[RPBE] Ga2O3 [C2/m], β-gallia-type structure, axes b < c < a, β = 104°, in tension along [010], other stresses relaxed (remark: not checked against measurements; in r2SCAN an instability sets in before the peak): nominal tensile strain at the stress maximum = 15 %
[DD-PBE0 on HSE06 geometries] elemental silicon, niobium interstitial defect (Nb(i)), charge 0, spin 1/2, about C3v symmetry, nucleus: Si with 4 Si at 2.31 to 2.35 Å, 4.84 Å from the atom with the most spin (remark: sensitive to the k-mesh): atomic spin population (Voronoi partitioning) = 0.031 electrons